Relaxed structures from a DFT study of an N dangling bond (backed by two Si) near the interface of SiO2 on Si3N4

They can include metastable forms and reference structures, such as a clean host or a free molecule. Learned potentials proposed many of the starting structures, and made any amorphous part.

A reaction's end (H11N81O75Si97), relaxed in HSE06:
264
Lattice="11.3 0 0 0 11.3 0 0.0291 0.0511 25.4063" pbc="T T T"
O 6.302 10.148 0.143
Si 6.866 8.628 0.245
Si 3.216 9.731 0.31
O 10.495 10.59 0.328
O 9.012 5.9 0.361
N 1.792 6.476 0.353
N 10.718 7.872 0.438
Si 9.632 2.257 0.699
O 4.999 5.923 0.792
N 4.193 8.37 0.815
N 1.677 9.27 0.881
O 11.081 2.954 0.952
Si 1.152 2.033 1.065
Si 6.131 4.8 1.083
N 3.778 11.147 1.091
N 8.298 3.1 1.298
Si 3.481 3.839 1.331
Si 5.509 10.913 1.288
Si 10.01 6.618 1.411
N 6.269 1.04 1.626
O 2.556 2.551 1.682
N 5.091 3.517 1.726
N 9.265 0.877 1.832
N 6.626 7.967 1.83
Si 10.621 11.133 1.886
N 11.204 5.514 2.009
Si 1.524 6.139 1.974
Si 7.776 1.601 2.082
N 0.678 0.888 2.216
N 2.716 4.97 2.341
N 7.113 5.286 2.43
Si 5.032 8.42 2.376
Si 1.304 9.198 2.577
Si 5.519 2.16 2.725
Si 8.035 3.898 2.807
N 5.204 10.059 2.803
N 9.149 7.111 2.897
H 10.273 9.06 2.943
N 10.983 9.777 2.855
Si 3.756 11.024 2.886
Si 7.394 6.926 2.953
N 1.474 7.548 3.082
N 7.074 2.551 3.416
Si 10.979 4.62 3.46
H 3.621 6.891 3.469
N 2.383 10.187 3.513
N 4.306 1.269 3.633
N 0.874 3.426 3.742
N 9.49 3.849 3.742
N 4.402 7.489 3.687
Si 0.708 1.695 3.829
Si 2.378 4.24 3.849
H 9.731 1.879 4.101
N 10.464 1.282 4.447
Si 9.653 6.718 4.532
N 11.159 5.998 4.645
N 6.821 7.38 4.577
N 2.412 5.666 4.732
Si 1.341 6.919 4.726
N 1.959 1.141 4.902
N 3.428 3.524 4.994
Si 3.523 1.861 5.104
N 8.434 5.556 5.109
Si 1.891 10.716 5.099
H 7.418 2.46 5.201
Si 5.24 7.204 5.157
Si 9.027 4.023 5.459
N 0.323 10.411 5.671
Si 10.281 0.307 5.778
N 9.26 7.778 5.843
Si 7.782 6.849 5.918
N 8.063 2.711 5.96
Si 3.307 4.987 5.959
N 4.867 5.662 6.016
N 1.856 7.694 6.213
N 3.068 10.139 6.239
N 8.918 10.679 6.271
H 10.84 5.009 6.372
H 5.549 10.665 6.422
N 5.06 8.271 6.551
N 4.175 1.53 6.681
N 10.167 4.309 6.658
Si 3.352 8.52 6.796
Si 9.29 9.082 6.89
Si 4.277 11.127 6.968
N 10.728 0.847 7.316
N 2.283 5.166 7.371
Si 5.791 5.269 7.428
N 6.999 6.553 7.392
Si 0.35 10.636 7.377
Si 7.468 2.486 7.549
N 6.062 3.54 7.647
Si 1.832 6.788 7.741
N 7.689 9.159 7.731
Si 7.976 10.893 7.743
Si 6.324 8.133 7.845
N 6.793 0.868 7.912
N 10.755 9.28 7.947
N 1.628 0.205 8.137
Si 4.676 2.543 8.083
Si 10.253 3.792 8.245
N 0.586 3.154 8.268
N 3.167 7.688 8.324
Si 0.53 1.491 8.407
N 8.927 2.712 8.503
Si 1.958 4.06 8.627
N 4.211 10.841 8.695
N 4.906 5.539 8.846
N 3.266 3.084 8.876
N 0.586 6.948 8.938
Si 5.66 0.368 9.23
N 8.874 11.159 9.181
Si 0.239 8.601 9.294
Si 4.301 7.013 9.436
Si 2.59 10.968 9.427
N 5.619 8.144 9.458
Si 9.408 1.454 9.576
N 10.224 4.855 9.589
H 5.277 4.98 9.604
N 5.092 1.855 9.703
N 1.69 9.546 9.858
N 11.087 1.261 9.965
H 9.374 4.836 10.133
N 1.711 4.829 10.159
Si 0.249 5.739 10.2
N 6.466 10.647 10.29
Si 3.563 2.294 10.41
N 2.406 0.992 10.661
Si 8.05 11.178 10.67
Si 5.872 9.136 10.836
N 10.907 8.678 10.886
N 8.441 1.573 10.972
N 3.867 6.489 11.027
H 8.803 7.036 11.035
Si 2.93 5.02 11.344
Si 0.651 0.854 11.364
Si 1.175 9.208 11.457
N 3.669 3.473 11.705
N 11.173 6.251 11.836
Si 9.976 7.535 11.764
O 7.054 8.743 11.912
N 4.478 9.167 11.905
N 8.709 10.756 12.223
Si 3.768 7.634 12.309
N 0.952 10.672 12.266
N 2.042 8.014 12.391
Si 9.085 1.168 12.482
N 10.789 1.588 12.587
O 2.238 5.418 12.772
O 5.603 4.736 12.932
Si 1.158 6.616 12.928
Si 7.444 9.935 12.992
N 6.094 11.059 13.023
Si 4.527 3.531 13.248
N 9.613 8.163 13.314
Si 4.62 10.237 13.304
H 10.18 8.979 13.514
O 3.272 11.116 13.505
O 5.41 2.238 13.583
O 8.042 1.638 13.659
N 4.661 7.052 13.745
Si 1.712 10.744 13.785
Si 6.513 1.143 13.944
Si 6.012 5.961 13.908
O 7.458 6.751 13.885
Si 0.118 1.879 14.127
O 1.175 3.088 14.2
O 0.844 6.886 14.506
Si 8.414 7.94 14.513
O 0.942 0.57 14.609
O 3.595 3.728 14.606
N 7.574 9.441 14.64
O 1.522 9.428 14.67
N 4.856 9.545 14.888
O 10.251 2.138 15.19
Si 4.525 7.918 15.235
O 6.202 5.162 15.316
Si 2.242 3.292 15.417
O 6.4 0.53 15.457
Si 1.539 8.024 15.45
Si 6.291 10.192 15.62
O 3.057 7.63 15.821
O 9.114 7.761 15.955
O 2.42 1.88 16.247
O 5.639 7.399 16.321
O 1.535 4.372 16.452
Si 6.337 5.97 16.706
Si 10.245 1.983 16.79
O 10.509 5.802 16.831
O 0.832 8.244 16.876
O 8.758 1.546 17.166
Si 9.303 6.793 17.232
O 6.16 9.968 17.232
O 0.092 0.966 17.271
O 7.828 6.1 17.328
Si 1.697 0.899 17.374
Si 0.214 4.667 17.391
O 10.582 3.369 17.506
O 1.972 10.578 17.486
O 5.48 5.126 17.74
Si 1.224 9.253 18.097
O 4.693 2.795 18.386
Si 7.981 1.787 18.55
O 7.285 3.249 18.594
Si 5.844 10.77 18.611
O 6.846 0.698 18.706
O 2.274 1.571 18.732
Si 5.812 3.913 18.737
O 9.66 7.514 18.653
O 11.098 9.694 18.733
O 4.391 0.165 18.758
O 0.592 5.079 18.892
Si 3.837 1.642 19.135
O 2.101 8.402 19.191
Si 9.981 8.844 19.544
O 9.055 1.496 19.712
O 8.565 9.575 19.776
O 6.042 9.836 19.925
O 5.749 4.632 20.174
O 3.839 6.567 20.213
Si 0.74 4.965 20.492
Si 2.505 7.47 20.475
O 3.924 2.104 20.679
O 1.844 3.808 20.724
O 1.314 6.437 20.91
Si 7.372 9.84 20.854
Si 4.842 5.615 21.08
O 10.605 8.744 21.051
Si 8.971 0.986 21.243
O 10.656 4.541 21.281
Si 3.136 3.241 21.51
O 7.667 11.322 21.492
O 10.237 0.057 21.611
O 2.869 8.452 21.722
O 8.966 2.402 22.033
O 3.999 4.539 21.956
O 5.792 6.534 21.982
O 7.265 8.71 22.009
Si 10.836 9.953 22.138
O 1.113 10.258 22.37
Si 10.042 3.551 22.453
O 2.66 2.466 22.82
Si 6.808 7.404 22.877
O 11.285 2.689 22.998
Si 2.182 9.203 22.967
O 8.087 6.488 23.281
O 10.129 9.459 23.5
Si 1.405 2.946 23.682
O 9.324 4.331 23.681
O 1.451 4.624 23.752
O 1.271 8.146 23.798
O 3.672 6.548 24.015
O 3.213 9.825 24.065
Si 8.332 5.364 24.435
N 6.109 7.788 24.394
Si 2.536 5.508 24.588
H 9.541 1.83 24.732
O 1.497 1.896 24.913
O 6.924 4.766 25.021
Si 4.705 7.167 25.138
Si 9.956 9.27 25.091
O 3.349 4.241 25.191
Si 1.072 7.994 25.389
O 8.439 8.886 25.357

A reaction's end (H11N81O75Si97), relaxed in HSE06:
264
Lattice="11.3 0 0 0 11.3 0 0.0291 0.0511 25.4063" pbc="T T T"
O 6.307 10.148 0.141
Si 6.871 8.627 0.245
N 1.798 6.477 0.347
Si 3.223 9.732 0.306
O 10.498 10.591 0.326
O 9.011 5.908 0.36
N 10.723 7.872 0.438
Si 9.632 2.266 0.708
O 5.006 5.919 0.791
N 4.198 8.371 0.812
O 11.089 2.951 0.945
N 1.682 9.274 0.873
Si 1.158 2.031 1.062
Si 6.141 4.797 1.089
N 3.785 11.149 1.088
N 8.308 3.111 1.32
Si 3.485 3.838 1.33
Si 5.518 10.918 1.286
Si 10.012 6.617 1.416
N 6.277 1.043 1.628
O 2.561 2.548 1.681
N 5.094 3.517 1.728
N 9.267 0.879 1.831
N 6.63 7.967 1.829
Si 10.622 11.135 1.883
N 11.207 5.505 1.998
Si 1.522 6.136 1.967
Si 7.782 1.61 2.092
N 0.683 0.887 2.215
N 2.718 4.969 2.338
N 7.113 5.287 2.438
Si 5.039 8.423 2.373
Si 1.31 9.197 2.569
Si 5.525 2.163 2.727
Si 8.043 3.906 2.841
N 5.209 10.062 2.801
N 9.15 7.113 2.899
H 10.28 9.058 2.943
N 10.989 9.778 2.852
Si 3.761 11.024 2.881
Si 7.401 6.927 2.956
N 1.493 7.551 3.07
N 7.073 2.552 3.425
Si 10.979 4.63 3.472
H 3.599 6.931 3.474
N 2.386 10.191 3.511
N 4.308 1.269 3.633
N 0.879 3.427 3.745
N 4.402 7.5 3.687
Si 0.709 1.699 3.82
N 9.501 3.851 3.764
Si 2.378 4.243 3.845
H 9.755 1.945 4.142
N 10.464 1.289 4.441
Si 9.653 6.703 4.541
N 11.164 6.02 4.604
N 6.821 7.398 4.578
N 2.414 5.669 4.73
Si 1.33 6.914 4.713
N 1.956 1.147 4.908
N 3.431 3.525 4.994
Si 3.526 1.861 5.098
N 8.411 5.55 5.092
Si 1.889 10.72 5.091
H 7.436 2.474 5.186
Si 5.243 7.218 5.151
Si 9.085 4.052 5.518
N 0.318 10.416 5.663
Si 10.271 0.309 5.763
N 9.252 7.778 5.844
Si 3.324 4.994 5.941
Si 7.779 6.841 5.912
N 8.072 2.715 5.954
N 4.875 5.673 6.009
N 1.847 7.695 6.204
N 3.051 10.142 6.248
N 8.92 10.679 6.28
H 5.54 10.668 6.416
N 5.054 8.278 6.555
N 4.162 1.528 6.688
N 10.206 4.369 6.659
Si 3.343 8.518 6.791
Si 9.28 9.075 6.889
Si 4.27 11.125 6.968
H 0.586 3.302 7.08
N 10.725 0.856 7.303
N 2.307 5.167 7.367
Si 5.791 5.275 7.422
N 6.996 6.56 7.393
Si 0.342 10.625 7.365
Si 7.454 2.491 7.523
N 6.046 3.542 7.637
Si 1.812 6.787 7.718
Si 6.323 8.138 7.844
N 7.692 9.169 7.754
Si 7.987 10.903 7.754
N 6.789 0.864 7.91
N 10.751 9.278 7.949
Si 4.679 2.539 8.081
N 0.614 3.167 8.1
N 1.604 0.193 8.159
Si 10.098 3.91 8.19
N 3.148 7.684 8.317
Si 0.505 1.465 8.41
N 8.866 2.747 8.54
Si 2.013 4.102 8.639
N 4.205 10.841 8.698
N 4.899 5.542 8.841
N 3.27 3.078 8.888
N 0.579 6.931 8.939
Si 5.663 0.364 9.225
N 8.892 11.202 9.193
Si 0.235 8.59 9.293
Si 4.288 7.016 9.425
Si 2.589 10.956 9.434
N 5.608 8.146 9.456
Si 9.385 1.512 9.597
N 10.205 4.838 9.626
H 5.289 4.998 9.601
N 5.093 1.849 9.705
N 1.686 9.536 9.861
N 11.095 1.398 9.972
N 1.686 4.788 10.169
Si 0.236 5.736 10.197
H 9.521 4.569 10.318
N 6.476 10.646 10.287
Si 3.57 2.285 10.419
N 2.402 0.991 10.664
Si 8.055 11.192 10.677
Si 5.873 9.136 10.832
N 10.899 8.671 10.884
N 8.439 1.589 11.004
N 3.841 6.486 11.017
H 8.791 7.028 11.04
Si 0.653 0.881 11.367
Si 2.924 5.01 11.35
Si 1.163 9.208 11.457
N 3.665 3.466 11.712
N 11.168 6.245 11.834
Si 9.965 7.529 11.762
O 7.052 8.743 11.913
N 4.475 9.164 11.9
N 8.708 10.757 12.23
Si 3.76 7.633 12.302
N 0.935 10.682 12.254
N 2.034 8.015 12.393
Si 9.084 1.165 12.506
N 10.789 1.597 12.595
O 2.227 5.413 12.771
O 5.601 4.734 12.927
Si 1.15 6.616 12.928
Si 7.44 9.934 12.993
N 6.09 11.058 13.023
Si 4.528 3.53 13.256
N 9.609 8.159 13.313
Si 4.616 10.232 13.301
H 10.186 8.967 13.519
O 3.262 11.105 13.495
O 5.411 2.237 13.588
O 8.042 1.627 13.685
N 4.654 7.048 13.737
Si 1.699 10.742 13.777
Si 6.009 5.96 13.903
O 7.454 6.751 13.88
Si 6.507 1.136 13.954
Si 0.122 1.885 14.135
O 1.182 3.091 14.2
O 0.833 6.883 14.505
Si 8.411 7.938 14.513
O 0.942 0.573 14.607
O 3.597 3.731 14.611
N 7.569 9.438 14.641
O 1.497 9.427 14.66
N 4.851 9.54 14.884
O 10.256 2.148 15.196
Si 4.517 7.913 15.228
O 6.201 5.16 15.31
Si 2.243 3.294 15.423
Si 1.526 8.025 15.446
O 6.386 0.522 15.463
Si 6.283 10.184 15.624
O 3.046 7.632 15.808
O 9.113 7.757 15.953
O 2.418 1.88 16.248
O 5.629 7.392 16.314
O 1.534 4.374 16.455
Si 6.332 5.966 16.701
Si 10.246 1.984 16.797
O 10.503 5.796 16.832
O 0.827 8.244 16.875
O 8.758 1.548 17.164
Si 9.299 6.791 17.233
O 6.151 9.957 17.234
O 0.092 0.962 17.269
O 7.822 6.102 17.325
Si 1.697 0.896 17.376
Si 0.214 4.669 17.398
O 10.588 3.366 17.518
O 1.971 10.574 17.483
O 5.475 5.118 17.732
Si 1.223 9.251 18.097
O 4.69 2.791 18.382
Si 7.979 1.784 18.549
O 7.281 3.245 18.591
Si 5.841 10.765 18.613
O 6.846 0.692 18.695
O 2.274 1.567 18.733
Si 5.809 3.909 18.735
O 9.657 7.514 18.651
O 11.097 9.692 18.731
O 4.39 0.161 18.759
O 0.593 5.087 18.894
Si 3.837 1.639 19.137
O 2.1 8.399 19.187
Si 9.98 8.844 19.545
O 9.052 1.494 19.71
O 8.564 9.575 19.775
O 6.042 9.834 19.928
O 5.749 4.634 20.168
O 3.84 6.567 20.21
Si 0.744 4.967 20.496
Si 2.508 7.471 20.476
O 3.928 2.104 20.677
O 1.85 3.811 20.718
O 1.317 6.438 20.913
Si 7.374 9.839 20.857
O 10.606 8.743 21.05
Si 4.845 5.616 21.079
Si 8.973 0.986 21.244
O 10.661 4.54 21.282
Si 3.139 3.242 21.509
O 7.667 11.323 21.492
O 10.239 0.054 21.608
O 2.873 8.456 21.718
O 8.971 2.403 22.031
O 4.003 4.539 21.954
O 5.796 6.536 21.977
O 7.269 8.708 22.009
Si 10.839 9.952 22.139
O 1.116 10.259 22.365
Si 10.046 3.551 22.457
O 2.663 2.463 22.815
Si 6.812 7.402 22.878
O 11.29 2.687 22.998
Si 2.186 9.205 22.966
O 8.088 6.483 23.278
O 10.133 9.459 23.5
Si 1.41 2.945 23.683
O 9.329 4.332 23.682
O 1.458 4.623 23.746
O 1.275 8.148 23.795
O 3.68 6.545 24.013
O 3.22 9.829 24.06
Si 8.335 5.363 24.438
N 6.113 7.787 24.394
Si 2.541 5.507 24.586
H 9.528 1.846 24.738
O 1.506 1.892 24.909
O 6.93 4.76 25.024
Si 4.71 7.164 25.14
Si 9.961 9.269 25.092
O 3.351 4.239 25.189
Si 1.076 7.994 25.387
O 8.442 8.887 25.352
